Ni2SbSnTi2 [R3m, No. 160] was studied in r²SCAN, where its elastic stiffness C11 equals 235 GPa, its elastic stiffness C12 equals 88.7 GPa, its elastic stiffness C13 equals 89.3 GPa, its elastic stiffness C33 equals 234 GPa, its elastic stiffness C44 equals 74.5 GPa and its elastic stiffness C14 equals 1.7 GPa. Sr2MgAu4Zn3 [P-4m2] was studied in r²SCAN, where its real dielectric function ε_1(633 nm) equals -13 and its ε″(633 nm) equals 14.